Calculated properties

r²SCAN run on HfZrTi2S8 (space group C2/m), sheet, 2 layers finished: electron affinity = 5.7 eV
r²SCAN+SOC run on Cr3Si4 (space group I4/mmm), (110) surface, 4.3 Å film finished: surface energy = 1.7 J/m²
PET-OMat-S (machine-learned potential) run on In3Ga5N8 (space group Pm), neutral V_{N} (site 6 of 8), 32-atom supercell, referenced to the pure elements finished: formation energy = 1.8 eV
r²SCAN run on SrCa5O6 (space group C2/m) finished: volume = 14 Å³ per atom